compound; symmetry; case; method; remark; result
amorphous oxide with a metal composition of In:Ga:Zn = 1:1:2; -; hydroxyl's O at interstitial H (charge +1); r2SCAN with a full core hole; "such values missed their lab check; a learned potential made the glass; some sites include a lasting rearrangement of the glass"; "centroid of the O K-edge absorption (over 528 to 548 eV, with 1 eV broadening, calibrated to ZnO's measured peak, mean over the 4 sites where it's bonded to 2 In and 1 Zn) 539.13 eV; centroid of the O K-edge absorption (over 528 to 548 eV, with 1 eV broadening, calibrated to ZnO's measured peak, mean over the 3 sites where it's bonded to 1 In and 2 Zn) 539.28 eV; shift of the onset of the O K-edge absorption (relative to the same atom without the defect, mean over 16 sites) 1.87 eV; shift of the onset of the O K-edge absorption (relative to the same atom without the defect, lowest of 16 sites) 1.46 eV; shift of the onset of the O K-edge absorption (relative to the same atom without the defect, highest of 16 sites) 2.24 eV; scatter (1σ) of the shift of the onset of the O K-edge absorption (over 16 sites) 0.26 eV"
reaction Ni(iPr-dad)2* → Ni(CH3CH(CH3)NCHCHNC(CH3)CH3)(iPr-dad)* + H* on Al/Ni-terminated NiAl(110) precovered with 12.2 Al per nm²; -; 1.64 nm² cell, iPr-dad: 1,4-diisopropyl-1,4-diazabutadiene; rev-vdW-DF2; this method missed its lab check on clean surfaces' barriers; "activation barrier from the adsorbed reactant 0.68 eV; energy of the transition state relative to the gas-phase reactant -0.51 eV"
Pca21-phase ZrO2 doped with 3.12% La and 3.12% Ga (cation-site basis) and containing 1.56% compensating O vacancies (O-site basis); -; no applied stress, one SQS realization with cell contents Zr30LaGaO63; r2SCAN+rVV10; -; "density 6.037 g/cm³; effective polar phonon frequency 300 cm-1"
Si(110), with one H on each top Si atom; -; band of the Si-H stretch of SiH bonded to three Si (3 modes per cell) at the reacting site before the step Si-H* + SiMe3(NMe2) → Si-SiMe3* + HNMe2, 1.3 nm² cell; r2SCAN+rVV10; -; "mean length of the stretching bonds 1.495 Å; Cartesian force constant between the bond's two atoms (along the bond) 15.8 eV/Å²"
4H-silicon carbide; -; silicon-site copper, 4H polytype, 1×10²⁰ cm⁻³ neutral defects on hexagonal Si sites, 3 unpaired electrons each, within the RTA at 300 K; HSE06 (partly with r2SCAN force constants) + T-matrix and Boltzmann transport; "the same calculation in r2SCAN missed its lab check; leaves out scattering by the defect's spin or reorientation; from a small supercell, whose images affect the defect strongly"; "phonon frequency (below which 50% of the heat is carried) 2.6 THz; phonon mean free path (below which 50% of the heat is carried) 1900 nm"
Σ = 13 (431)[-111] symmetrical tilt grain boundary decorated with manganese in face-centred cubic Cu; -; replacing Cu, 3.07 solute atoms per nm²; r2SCAN; -; "shortest Mn-Cu distance 2.56 Å; Bader charge of the Mn solute 0.80 e; expansion normal to the boundary, relative to the clean one 0.07 Å; magnetic moment of the Mn solute 4.16 μB"
an isolated pair of neutral B and Hf atoms; -; lowest electronic state found, relative to the separate atoms; scalar-relativistic Hartree-Fock; "not checked against measurements; lacks spin-orbit coupling, which matters here"; "interaction energy (0.7 Å apart) 188.2 eV; interaction energy (0.8 Å apart) 112.4 eV; interaction energy (0.9 Å apart) 67.40 eV; interaction energy (1 Å apart) 40.92 eV; interaction energy (1.1 Å apart) 25.41 eV; interaction energy (1.2 Å apart) 16.24 eV"
H interstitial in a TiN(001)/monoclinic ZrO2(010)/TiN(001) stack; -; defect in the m-ZrO2 layer, 9.2 Å away from the electrode's terminating plane at interface 2, at a density of 9.2 × 10¹³ cm⁻²; LAK; "one site in one model; the defect moves or rebonds away from this site; the charge is unsure"; charge state at the electrode's Fermi level -1 e
amorphous oxide with a metal composition of In:Ga:Zn = 3:2:1; -; "O atom (bonded to 2 In, 1 Ga and 1 Zn; 2.76 Å from the defect) at an O vacancy holding one H (charge -1; as H on metal; the missing O was bonded to 2 In and 1 Zn; nearest metals In at 2.0 Å, Zn at 2.3 Å, In at 2.5 Å, Ga at 2.8 Å and Ga at 3.4 Å)"; r2SCAN; "such values missed their lab check; a learned potential made the glass; it may ionize in a larger cell; metals trap two of the electrons, and in HSE06 such forms are almost never as stable as charge +1"; "quadrupole coupling C_Q of ¹⁷O 1.68 MHz; field-gradient asymmetry η 0.83"
cubic aluminum antimonide (AlSb); F-43m; γ-line for a rigid shift of 1/2[1-10] on the (110) plane; HSE06 on r2SCAN geometries; not checked against measurements; unstable stacking fault energy (relaxed only along the normal) 1327 mJ/m²
porous methylated silica glass (SiCOH) containing two CH3 groups per three Si (modeled by Si27C18O45H54); -; reaction Si-CH3 + HCl → Si-Cl + CH4 of one molecule with one Si-CH3 bond, at one 1.84 Å bond picked for a low transition state, with the attacked Si bonded to O at 1.62, O at 1.62, O at 1.63 and C at 1.84 Å, and the leaving C to 3 H and 1 Si at angles of 111°, 111° and 112° to the bond; r2SCAN+rVV10; "this method missed its lab check on reaction energies; the glass is a bond-switching model"; reaction energy (from the free gas and the empty glass, with the by-product removed to the gas, negative if favourable) -1.08 eV
α-AlF3(11-20) surface; -; reaction Al* + 3 F* + 3 CH4(g) → Al vacancy + Al(CH3)3(g) + 3 HF(g) at a top Al atom (originally bonded to 5 F), surface area of 1.39 nm² per cell; RPBE//r2SCAN+rVV10; r2SCAN+rVV10 missed its lab check on which materials etch; overall reaction energy per atom removed 7.84 eV
Al–Me-amd bond scission in Al(Me-amd)(C2H5)2* to Al(C2H5)2* + Me-amd* on the Al/Ir-terminated IrAl(110) slab; -; Me-amd: N,N'-dimethylacetamidinate; rev-vdW-DF2; this method missed its lab check; "activation barrier from the adsorbed reactant 0.21 eV; energy of the transition state relative to the gas-phase reactant -1.93 eV"
amorphous Si3N4 with 4.3 NH2 and 4.3 NH per nm²; -; "reaction Ru(C6H6)(chd) → Ru(C6H6)* + chd (Ru(C6H6)(chd) = (benzene)(1,3-cyclohexadiene)ruthenium) at a full inhibitor layer of acetic acid (bound by AcOH + NH2* → C2H3O2* + NH3; 4.3 per nm²), 1.16 nm² cell"; r2SCAN+rVV10; "not checked against measurements; from a constrained structure, not a true saddle; its edge-sharing tetrahedra may be unusually reactive; one patch of a glass that a learned potential made; the constraint may raise the top; the slab has a lower form; the true top may be higher"; "transition-state energy (relative to the separated reactants) 3.06 eV; activation barrier (from the adsorbed state) 3.87 eV; shift of the transition-state energy by the inhibitor (inhibited less uninhibited surface, each at its best site) 1.25 eV"
the fifth transition state in the aqueous cleavage of the Si-N bond of Si(NH2)2F-NHSiH3 (a cluster model of silicon nitride) by water; -; "3 further explicit waters, in pure water, associative path; at this point: Si-N breaks"; B3LYP-D4/C-PCM; the vibrations don't confirm a saddle; "Si-N distance (bond to the leaving group) 2.582 Å; magnitude of the imaginary frequency 12 cm-1"
OH-terminated α-cristobalite SiO2(101), 4.9 single SiOH/nm²; -; "reaction O-SiH2I* + H2O + H2O → O-SiH2(OH)* + HI + H2O (co-reactant's ligand exchange; following O-H* + SiH2I2 → O-SiH2I* + HI; the grafted Si is bonded to one O of the surface), A = 1.63 nm² per surface cell"; r2SCAN+rVV10; not checked against measurements; "co-adsorption energy of both molecules before reaction (negative if bound) -1.32 eV; reaction energy (from the separated reactants to the separated products) -0.05 eV; reaction energy (from the separated reactants to the separated products, at the best site found) -0.46 eV; reaction energy (from the separated reactants to the adsorbed products, before desorption) -1.14 eV; desorption energy of both gaseous products 1.09 eV"
TiCl4 adsorbate on a clean In0.5Ga0.5As(110) substrate; -; molecular adsorption, coverage 0.69 nm⁻²; RPBE-D3//r2SCAN+rVV10; "the same calculation in r2SCAN+rVV10 missed its lab check; the alloy is an ordered stand-in"; adsorption energy (negative if bound) -0.86 eV
amorphous ZrO2 on amorphous Al2O3; -; "O atom (bonded to 2 Al at 1.75 to 2.05 Å and 1 Zr at 2.00 Å; 2.5 Å from the defect's centre; 0.5 Å into the amorphous Al2O3 from the interface) at an O vacancy (charge 0; 0.6 Å into the amorphous ZrO2 from the interface) in a stack"; r2SCAN ΔSCF on HSE06 geometries; "atoms' shifts narrowly missed their lab check; one small model of the interface; includes this model's interface dipole"; core-level O 1s binding-energy shift (relative to the mean line inside the amorphous ZrO2 without the defect) 0.91 eV
anti-aligned HfS2-on-H-MoTe2 bilayer in the AbA BaC registry; -; sites labeled bottom to top, uppercase for anions and lowercase for cations, strained to the same lattice parameter; rev-vdW-DF2 with spin-orbit coupling; "not checked against measurements; rough, as the gap is nearly or fully closed"; "valence band maximum relative to the vacuum above (at K) -5.348 eV; share of the valence band maximum on layer 1 from the bottom 100 %; share of the valence band maximum on layer 2 from the bottom 0.00 %; conduction band minimum relative to the vacuum above (at M) -5.426 eV; share of the conduction band minimum on layer 1 from the bottom 2 %; share of the conduction band minimum on layer 2 from the bottom 98 %"
silver interstitial in amorphous W4N; -; largest-void insertion with ionic relaxation, mean of the per-site values; r2SCAN; a learned potential made the glass; "Bader charge of Ag (at rest) -0.56 e; Bader volume of Ag (at rest) 16.0 Å³; magnetic moment of Ag (at rest) 0.0 μB; distance from Ag to its nearest atom (at rest) 2.48 Å"
an isolated pair of neutral S and V atoms; -; lowest electronic state found, relative to the separate atoms; scalar-relativistic r2SCAN; not checked against measurements; "interaction energy (0.5 Å apart) 792.4 eV; interaction energy (0.6 Å apart) 471.1 eV; interaction energy (0.7 Å apart) 295.3 eV"
NH-terminated TiN(111) (a full NH monolayer on the sites of the next N layer); -; reaction N-H* + HfCl4 → N-HfCl3* + HCl, 0.93 nm² slab cell, gas phase at 10 Pa; transition-state theory on r2SCAN+rVV10; not checked against measurements; "Arrhenius activation energy of desorption of the gaseous product (250 °C) 0.36 eV; log10 of the prefactor of desorption of the gaseous product in s⁻¹ (250 °C) 14.3; log10 of the rate constant of desorption of the gaseous product in s⁻¹ (250 °C) 10.9"
zinc-blende SiGe; F-43m; interstitial B, an ordered alloy, net spin 0 μB at charge +1 and 1 μB at charge 0, in a metastable form at charge +1; DD-r2SCAN; one charge is never the lowest (negative U); "transition level above valence band (+1/0) 0.55 eV; transition level below conduction band (+1/0) 0.55 eV"
amorphous oxide with a metal composition of In:Ga:Zn = 4:2:3; -; "O atom (neighbours In at 2.08 Å (which has 4 O), In at 2.09 Å (5 O), In at 2.21 Å (6 O); 2.28 Å from the defect) at an O vacancy (charge +2; the missing O was bonded to 4 In; nearest metals In at 2.3 Å, In at 2.3 Å, In at 2.6 Å, In at 2.6 Å and In at 3.3 Å)"; r2SCAN with a full core hole; "such values missed their lab check; a learned potential made the glass"; "shift of the onset of the O K-edge absorption (relative to the same atom without the defect) 0.07 eV; shift of the centroid of the O K-edge absorption (relative to the same atom without the defect) -0.04 eV"
BHOC(CH3)(CHC(CH3)(O))(ads) → BOC(CH3)(CHC(CH3)(O))(ads) + H(ads) on Rh(111); -; -; harmonic transition-state theory on optB88-vdW//rev-vdW-DF2; the same calculation in rev-vdW-DF2 missed its lab check on barriers; log10 of the backward rate constant in s⁻¹ (300 °C, per site at unit coverages) 11.0
amorphous oxide with a metal composition of In:Ga:Zn = 1:3:2; -; Ga atom (bonded to 4 O at 1.81 to 1.88 Å), defect-free, melt-quenched sample 5; r2SCAN; "such values missed their lab check; a learned potential made the glass"; "quadrupole coupling C_Q of ⁷¹Ga -18.4 MHz; field-gradient asymmetry η 0.48"
P substituting for Ru at the RuAl(110)/Ti-terminated TiN(111) coincidence interface; -; lowest-energy site, one solute atom per 1.64 nm², 13:21 surface unit cell match, twist angle 11.3°, TiN strain 1.7% and -1.2%; r2SCAN; "an idealized interface, with no sites tried inside the TiN; a lower, rearranged form isn't counted"; "shortest P-Ru distance from the solute 2.56 Å; shortest P-Al distance from the solute 2.57 Å; shortest P-Ti distance from the solute 2.61 Å; Bader charge of the P solute -1.46 e; Voronoi volume of the P solute 14.9 Å³"
amorphous InGaZnO4 of low density (5.24 g/cm³); -; "O atom (bonded to 1 In, 1 Ga and 1 Zn; 3.13 Å from the defect) at an O vacancy holding two H (charge +2; as one H on metal and a hydroxyl; the missing O was bonded to 2 In and 2 Zn; nearest metals Zn at 1.9 Å, Zn at 2.0 Å, In at 2.3 Å, In at 2.7 Å and Ga at 3.5 Å)"; r2SCAN; "not checked against measurements; a learned potential made the glass; without the cell's charged background, about 0.2 eV higher per unit of positive charge; with the core hole its sign may differ"; "initial-state O 1s binding-energy shift (relative to its element's mean in the defect-free film) 0.17 eV; initial-state O 1s binding-energy shift (relative to the same atom without the defect) 0.07 eV"
the reaction SiCl2* → SiCl* + Cl* on Ru/Si-terminated CsCl-type RuSi(110); -; -; r2SCAN+rVV10//rev-vdW-DF2; the same calculation in rev-vdW-DF2 missed its lab check; "activation barrier from the adsorbed reactant 0.59 eV; energy of the transition state relative to the gas-phase reactant -2.29 eV"
wurtzite AlN doped with Hf (6.25% of cation sites), charge-compensated by cation vacancies (2.08% of cation sites); -; (0001) epitaxial film, -1% biaxial strain, alloy modeled by one Al44Hf3N48 SQS; r2SCAN+rVV10; -; "density 3.943 g/cm³; effective polar phonon frequency (perpendicular to c) 662 cm-1; effective polar phonon frequency (along c) 595 cm-1"
Zn2SnO4; P4122; interstitial Cl; HSE06; this charge state isn't settled; distance from the Cl atom to its nearest neighbour, O (charge +2) 1.61 Å
Nb(110) bearing 0.8 terrace Br per nm²; -; etch step *NbBr4 + *Br → NbBr5(g) (the Nb is an adatom, and takes Br from the terrace), surface area of 1.23 nm² per cell; rev-vdW-DF2//r2SCAN+rVV10; "not checked against measurements; its electronic state is in doubt"; "reaction energy (to the adsorbed product in its lowest form found) 0.85 eV; desorption energy of the gaseous product (from its lowest adsorbed form found) 6.73 eV"